We ran r2SCAN + SOC on tetragonal Fr2Rb2OAt2 (I4/mmm, no. 139) and found that its valence spin splitting is 0.00 meV, its valence spin splitting coefficient α is 0.00 eV Å, its conduction spin splitting is 0.00 meV and its conduction spin splitting coefficient α is 0.00 eV Å.
We ran r2SCAN + SOC on Li2(OH)Cl (P4mm) and found that its valence spin splitting is 0.00 meV and its conduction spin splitting is 0.00 meV.
We ran r2SCAN + SOC on monoclinic C4H8Br2O2Zn (P21/c, no. 14) and found that its valence spin splitting is 0.00 meV, its valence spin splitting coefficient α is 0.00 eV Å, its conduction spin splitting is 0.00 meV and its conduction spin splitting coefficient α is 0.00 eV Å.
We ran r2SCAN + SOC on monoclinic GeNTe (Cm, no. 8) and found that its valence spin splitting is 0.00 meV, its valence spin splitting coefficient α is 0.07 eV Å and its conduction spin splitting is 3 meV.